Simulation summary

| crystal | space group | case | functional | surface energy [J/m2] |
|---|---|---|---|---|
| Pt-Au compound PtAu4 | #87 | (101) surface plane, film 6.9 angstroms in thickness | PET-MAD-S 1.6 (machine-learned potential) | 1.30 |
| Ag2ClBr (110) surface | #122 | film 4.2 angstroms in thickness | DFT (PBEsol) | 0.11 |